Simulation summary

## YFe2GeC (Cmcm)
r²SCAN results
compression modulus: 136 GPa